Q: What does r²SCAN+rVV10 with HSE06 band edges give for V on Mg's site in MgCd4Se5 (space group I-4)?
A: The number of unpaired electrons per defect of charge +2 is 1, the number of unpaired electrons per defect of charge +1 is 2 and the number of unpaired electrons per defect of charge 0 is 3.

Task: estimate the r²SCAN+rVV10 with HSE06 band edges result for La vacancy in KLaTe2 (space group R-3m) (remark: further charges may be stable).
Answer: number of unpaired electrons per defect of charge +3 0.00, number of unpaired electrons per defect of charge +2 1, number of unpaired electrons per defect of charge +1 0.00, number of unpaired electrons per defect of charge -2 1 and number of unpaired electrons per defect of charge -3 0.00

Q: What does r²SCAN+rVV10 with HSE06 band edges give for the H vacancy in CuC3NH4I (space group P-1) (site 2i at 0.27 0.42 0.03) (remark: further charges may be stable)?
A: The number of unpaired electrons per defect of charge 0 is 1 and the number of unpaired electrons per defect of charge -1 is 0.00.

Task: estimate the r²SCAN+rVV10 with HSE06 band edges result for substitutional As on the Se site in B4 magnesium selenide.
Answer: number of unpaired electrons per defect of charge +3 0.00, number of unpaired electrons per defect of charge +2 1, number of unpaired electrons per defect of charge +1 0.00, number of unpaired electrons per defect of charge 0 1 and number of unpaired electrons per defect of charge -1 0.00